Simulation summary

Crystal & Case & Functional & Remark & Result \\
\hline
reaction of HF with In(OH)$_{2}$(H$_{2}$O)–PH$_{2}$ (model compound for InP) that cleaves the In–P linkage in aqueous solution & 1 M etchant, 6 more waters treated explicitly, bond from the metal to the incoming group forms first & LC-ωPBE-D3(BJ)/SMD//B3LYP-D4 & this method missed its lab check; no saddle was found, so a constrained structure stands in for it; includes the metal's uptake of water; the metal may hold too few waters & Gibbs free energy change from the isolated reactants to transition state 3 (indium–phosphorus bond scission) at 25 °C -5.8 kJ/mol \\
first-order saddle point on the gas-phase protolysis pathway from Al(CH$_{3}$)$_{2}$Cl + HBr to Al(CH$_{3}$)$_{2}$Br + HCl & on the singlet potential energy surface & ωB97X-D3(BJ) & - & imaginary frequency ν‡ (absolute value) 509 cm-1; Σq_Hirshfeld (atoms of reactant 1) -0.03 e \\
low-cristobalite SiO$_{2}$(101) (single-silanol coverage: 4.9 nm⁻²) & band of the antisymmetric deformation of CH3 bonded to C (6 modes per cell) at the reacting site after the step O-H* + Hf(OEt)4 → O-Hf(OEt)3* + EtOH, 1.6 nm² surface cell & rev-vdW-DF2 & such values missed their lab check in r2SCAN+rVV10; the product may have lower forms & intensity-weighted centroid of the harmonic frequencies 1430 cm-1 \\
amorphous In-Zn oxide (In:Zn = 5:1) & O atom (bonded to 3 In and 1 Zn; 4.00 Å from the defect) at an O vacancy holding one H (charge -1; as H on metal; the missing O was bonded to 4 In; nearest metals In at 1.9 Å, In at 2.0 Å, In at 2.3 Å, In at 2.9 Å and Zn at 3.7 Å) & r2SCAN & not checked against measurements; a learned potential made the glass; it may ionize in a larger cell; metals trap two of the electrons, and in HSE06 such forms are almost never as stable as charge +1; without the cell's charged background, about 0.2 eV higher per unit of positive charge; with the core hole its sign may differ & O 1s binding energy shift in the initial-state approximation, relative to the O mean in the pristine film 0.14 eV; change in the atom's initial-state O 1s binding energy on introducing the defect 0.13 eV \\